DFT results

* Hf2CuZnGe2 [P42/mmc]: r²SCAN computed energy band gap 0.00 eV
* Ni$_{2}$Pd$_{3}$Te$_{5}$Se$_{5}$ [#8]: r2SCAN+rVV10 incompressibility 60 GPa